Simulation summary

According to SCAN+rVV10, Co₂NiGa intermetallic [P4/mmm] (remark: doubtful: it includes the strain energy of another functional's geometry) has an alloy formation enthalpy from the Pm3̄m parent compounds Co₃Ga and Ni₃Ga of -10.55 meV atom⁻¹.